Q: What does r2SCAN give for the (001) YbGa2Al2 surface (I4/mmm) (outermost layer a half layer of Yb, subsurface Ga)?
A: The work function is 3.34 eV.

Task: estimate the r2SCAN+rVV10 result for the (102) β-V2O5 surface (P21/m) (outermost layer O, subsurface V, O, O, O, 2 O, 2 V, 2 O, V and O).
Answer: tensile surface stress averaged over directions 0.4 N/m